compound; case; theory; remark; result
reaction Si3H8* → SiH3SiH2SiH2* + H* on Si-terminated ZrSi2(021) (axes c < a < b); -; harmonic transition-state theory on RPBE//rev-vdW-DF2; "a pose with a barely broken bond is lower; the reactant is unbound in this method, so this means little"; "log10 of the forward rate constant in s⁻¹ (200 °C) 10.8; log10 of the forward rate constant in s⁻¹ (300 °C) 11.2; log10 of the forward rate constant in s⁻¹ (400 °C) 11.4"
dissociation of adsorbed CH3CH2CH3 into adsorbed CH3CH2CH2 and H on W(110); -; harmonic transition-state theory on r2SCAN+rVV10//rev-vdW-DF2; the same calculation in rev-vdW-DF2 missed its lab check on barriers; "log10 of the forward rate constant in s⁻¹ (200 °C) 6.5; log10 of the forward rate constant in s⁻¹ (300 °C) 7.4; log10 of the forward rate constant in s⁻¹ (400 °C) 8.1; log10 of the backward rate constant in s⁻¹ (300 °C, per site at unit coverages) -1.7; log10 of the reaction probability per collision from the gas (300 °C) -3.8"
Si(CH3)2(CHCH2)* fragmentation step giving Si(CH3)2* + CH2CH* on a θ-CuAl2(001) slab terminated by Al; -; harmonic transition-state theory on rev-vdW-DF2; this method missed its lab check on barriers; "log10 of the forward rate constant in s⁻¹ (200 °C) 5.0; log10 of the forward rate constant in s⁻¹ (300 °C) 6.5; log10 of the forward rate constant in s⁻¹ (400 °C) 7.5; log10 of the backward rate constant in s⁻¹ (300 °C, per site at unit coverages) 3.5"
BBB_ads → B2_ads + B_ads on aluminum-terminated RuAl(100); -; harmonic transition-state theory on r2SCAN+rVV10//rev-vdW-DF2; "the same calculation in rev-vdW-DF2 missed its lab check on barriers; the saddle has no imaginary mode on a rigid slab"; "log10 of the forward rate constant in s⁻¹ (200 °C) -8.3; log10 of the forward rate constant in s⁻¹ (300 °C) -4.5; log10 of the forward rate constant in s⁻¹ (400 °C) -1.9; log10 of the backward rate constant in s⁻¹ (300 °C, per site at unit coverages) 13.1"
reaction Mo(PhEt)2* → Mo(cyclo[C(CHCH3)CHCHCHCHCH])(PhEt)* + H* on Mo(110) precovered with 9.1 H per nm²; 1.75 nm² cell, PhEt: ethylbenzene; harmonic transition-state theory on optB88-vdW//rev-vdW-DF2; "the same calculation in rev-vdW-DF2 missed its lab check on clean surfaces' barriers; may be too fast, as any rise to the separated fragments isn't counted"; "log10 of the forward rate constant in s⁻¹ (200 °C) 10.6; log10 of the forward rate constant in s⁻¹ (300 °C) 11.1; log10 of the forward rate constant in s⁻¹ (400 °C) 11.4"
dissociation of adsorbed SiHCl3 into adsorbed SiHCl2 and Cl on Ru(0001); -; harmonic transition-state theory on RPBE//rev-vdW-DF2; "it probably has a faster way to split; the saddle is mainly another motion than the bond's breaking; further bonds break past the saddle; the reactant is unbound in this method, so this means little"; "log10 of the forward rate constant in s⁻¹ (200 °C) 9.8; log10 of the forward rate constant in s⁻¹ (300 °C) 10.2; log10 of the forward rate constant in s⁻¹ (400 °C) 10.6"
reaction Al(C2H5)3* + TiCpCl3* → Al(C2H5)3Cl* + TiCpCl2* on Al-terminated γ-TiAl(110); -; harmonic transition-state theory on r2SCAN+rVV10//rev-vdW-DF2; "the same calculation in rev-vdW-DF2 missed its lab check on barriers; the energy of spin polarization is rev-vdW-DF2's; may be too high, as its change with spin is borrowed; only an estimate, as no saddle converged; the slab's lower magnetic state isn't used"; "log10 of the forward rate constant in s⁻¹ (200 °C, per site at unit coverages) 6.3; log10 of the forward rate constant in s⁻¹ (300 °C, per site at unit coverages) 7.0; log10 of the forward rate constant in s⁻¹ (400 °C, per site at unit coverages) 7.6; log10 of the backward rate constant in s⁻¹ (300 °C, per site at unit coverages) 0.3"
reaction CHCHCHCHC* + O* → CCHCHCHC* + OH* on the Rh(111) surface; -; harmonic transition-state theory on RPBE//rev-vdW-DF2; -; "log10 of the forward rate constant in s⁻¹ (200 °C, per site at unit coverages) 0.3; log10 of the forward rate constant in s⁻¹ (300 °C, per site at unit coverages) 2.7; log10 of the forward rate constant in s⁻¹ (400 °C, per site at unit coverages) 4.4; log10 of the backward rate constant in s⁻¹ (300 °C, per site at unit coverages) 1.8"
dissociation step *cyclo[CH(SiCl3)CHCHCHCH] → *C5H5 + *SiCl3 on TiSi(210) (Si-terminated, axes b < c < a); -; harmonic transition-state theory on optB88-vdW//rev-vdW-DF2; the same calculation in rev-vdW-DF2 missed its lab check on barriers; "log10 of the forward rate constant in s⁻¹ (200 °C) 4.7; log10 of the forward rate constant in s⁻¹ (300 °C) 6.0; log10 of the forward rate constant in s⁻¹ (400 °C) 6.9; log10 of the backward rate constant in s⁻¹ (300 °C, per site at unit coverages) -8.4; log10 of the reaction probability per collision from the gas (300 °C) -2.0"
reaction CH2CNCH* + O* → CH2CNC* + OH* on the Ir(111) surface; -; harmonic transition-state theory on rev-vdW-DF2; this method missed its lab check on barriers; "log10 of the forward rate constant in s⁻¹ (200 °C, per site at unit coverages) -0.9; log10 of the forward rate constant in s⁻¹ (300 °C, per site at unit coverages) 1.6; log10 of the forward rate constant in s⁻¹ (400 °C, per site at unit coverages) 3.3; log10 of the backward rate constant in s⁻¹ (300 °C, per site at unit coverages) 5.0"
the reaction SiH(CH3)3* → SiH(CH3)2* + CH3* on Co(0001); -; harmonic transition-state theory on optB88-vdW//rev-vdW-DF2; "the same calculation in rev-vdW-DF2 missed its lab check on barriers; it probably has a faster way to split"; "log10 of the forward rate constant in s⁻¹ (200 °C) -3.9; log10 of the forward rate constant in s⁻¹ (300 °C) -1.3; log10 of the forward rate constant in s⁻¹ (400 °C) 0.5; log10 of the backward rate constant in s⁻¹ (300 °C, per site at unit coverages) -7.4; log10 of the reaction probability per collision from the gas (300 °C) -12.1"
AlCl3F* → AlCl3* + F* on Al/Rh-terminated RhAl(110); -; harmonic transition-state theory on rev-vdW-DF2; "this method missed its lab check on barriers; only an estimate, as no saddle converged"; "log10 of the forward rate constant in s⁻¹ (200 °C) -0.4; log10 of the forward rate constant in s⁻¹ (300 °C) 1.9; log10 of the forward rate constant in s⁻¹ (400 °C) 3.5; log10 of the backward rate constant in s⁻¹ (300 °C, per site at unit coverages) 5.0"